With MACE-MPA-0+D3(BJ) (machine-learned potential), we obtain for a free-standing 2D crystal of Sn$_{2}$ZrSe$_{5}$S a ΔE$_{mix}$ vs. isostructural 2D ZrSn$_{2}$S$_{6}$ and 2D ZrSn$_{2}$Se$_{6}$ of -7.680 meV/atom.